At the r2SCAN level, InBa$_{3}$Ge [C2/m, No. 12] shows a heat of formation of -0.51 eV/atom.

According to r2SCAN, AlZn$_{2}$Sc$_{2}$ [P4/mbm, No. 127] has a bulk resistivity times mean free path along the axis where the product is largest of 18.4 ×10⁻¹⁶ Ω m².

At the r2SCAN level, ScHfCr4 [F222] shows a d ln M/d ln V of 1.65 and a hydrostatic bulk modulus of 58.8 GPa.

At the r2SCAN level, calcium titanium trioxide [R$\bar{3}$c, No. 167] shows a m$_{n}$* parallel to the (001) plane of 0.89 m_e and a m$_{e}$* along c of 0.81 m_e.